DFT results

When the (1 0 2) surface plane of MnSr2Si2O7 melilite is calculated with r²SCAN (remark: perhaps lowered by a distortion), the E_surf is 1.0 J m-2. We ran HSEsol on YSc7In8Se16 (yttrium scandium indium selenide) in C2/m and found that its net magnetization is 0.0 μB/atom.